{"formula": "SrIn2P2", "sg": "P6_3/mmc, hexagonal", "xc": "r2SCAN meta-GGA", "density [g/cc]": 4.77, "ΔE vs. competing phases [meV per atom]": -72, "atomisation energy per atom [eV atom⁻¹]": 3.46}
{"formula": "Ca2BiH2", "sg": "I4/mmm, tetragonal", "xc": "HSE06 hybrid DFT", "density [g/cc]": 4.91, "ΔE vs. competing phases [meV per atom]": -46}
{"formula": "ZnCrF5", "sg": "C2/c, monoclinic", "xc": "r²SCAN+U", "density [g/cc]": 4.19, "ΔE vs. competing phases [meV per atom]": 58}
{"formula": "TaVB3", "sg": "Cmcm", "xc": "r2SCAN meta-GGA", "density [g/cc]": 9.52, "ΔE vs. competing phases [meV per atom]": 59, "atomisation energy per atom [eV atom⁻¹]": 7.01, "DOS at E_F [per eV per atom]": 0.38}
{"formula": "TbCu4Ga", "sg": "Cmmm", "xc": "r2SCAN meta-GGA", "density [g/cc]": 8.92, "ΔE vs. competing phases [meV per atom]": -9, "DOS at E_F [per eV per atom]": 0.43}
{"formula": "dysprosium aluminate", "sg": "Pnma, orthorhombic", "xc": "r²SCAN0", "density [g/cc]": 7.92, "ΔE vs. competing phases [meV per atom]": -16, "observed": "density 7.702 g/cm³ (perovskite, from unit-cell volume)"}
{"formula": "NaAlO2", "sg": "Pna21", "xc": "r2SCAN meta-GGA", "density [g/cc]": 2.78, "ΔE vs. competing phases [meV per atom]": -107, "atomisation energy per atom [eV atom⁻¹]": 5.41, "observed": "density 2.754 g/cm³ (orthorhombic)"}
{"formula": "ordered GaSb0.5P0.5", "sg": "I-42d, tetragonal", "xc": "r2SCAN meta-GGA", "density [g/cc]": 5.03, "ΔE vs. competing phases [meV per atom]": 37, "atomisation energy per atom [eV atom⁻¹]": 3.25}
{"formula": "V3W5", "sg": "P4/mmm, tetragonal", "xc": "r2SCAN meta-GGA", "density [g/cc]": 15.03, "ΔE vs. competing phases [meV per atom]": 2, "atomisation energy per atom [eV atom⁻¹]": 6.82, "DOS at E_F [per eV per atom]": 0.47}
{"formula": "InCr(BO3)2", "sg": "R-3, rhombohedral", "xc": "r²SCAN+U+rVV10", "density [g/cc]": 4.98, "ΔE vs. competing phases [meV per atom]": -1}
{"formula": "SbCl4F", "sg": "I-4, tetragonal", "xc": "r²SCAN+D4", "density [g/cc]": 2.88, "ΔE vs. competing phases [meV per atom]": -1}
{"formula": "Sr3Ir", "sg": "Pnma, orthorhombic", "xc": "r2SCAN meta-GGA", "density [g/cc]": 5.31, "ΔE vs. competing phases [meV per atom]": 53, "atomisation energy per atom [eV atom⁻¹]": 3.29, "DOS at E_F [per eV per atom]": 0.53}
{"formula": "InAsO3", "sg": "Pnma, orthorhombic", "xc": "r2SCAN meta-GGA", "density [g/cc]": 6.30, "ΔE vs. competing phases [meV per atom]": 43, "atomisation energy per atom [eV atom⁻¹]": 4.27}
{"formula": "Ti2NbBi", "sg": "P4/mmm, tetragonal", "xc": "r²SCAN+rVV10", "density [g/cc]": 8.81, "ΔE vs. competing phases [meV per atom]": 4, "atomisation energy per atom [eV atom⁻¹]": 4.98, "DOS at E_F [per eV per atom]": 0.73}
{"formula": "Bi3O3Se", "sg": "R-3", "xc": "r2SCAN meta-GGA", "density [g/cc]": 8.50, "ΔE vs. competing phases [meV per atom]": 137, "atomisation energy per atom [eV atom⁻¹]": 3.47, "DOS at E_F [per eV per atom]": 0.25}
{"formula": "double perovskite lanthanum magnesium titanate", "xc": "r²SCAN+rVV10", "density [g/cc]": 6.12, "ΔE vs. competing phases [meV per atom]": -50, "atomisation energy per atom [eV atom⁻¹]": 6.86}